Calculated properties

isolated slab with 6 metal-atom layers built from bulk antipolar Pbca ZrO2 in the (001) orientation, indexed on a 10.1 × 5.3 × 5.1 Å cell, with 2 × (O replaced by NH) on each face per 53 Å² cell / r²SCAN+rVV10 (remark: not checked against measurements) / average metal–NH2 bond length of surface μ_2-NH2: 2.26 Å / average Bader charge of surface NH2 bonded to 2 cations: -0.60 e / mean cation–O bond length for 2-coordinate O at the surface: 2.01 Å / average q_Bader of surface O bound to 2 cations: -1.25 e / mean cation–O bond length for 3-coordinate O at the surface: 2.16 Å / average q_Bader of surface O bound to 3 cations: -1.35 e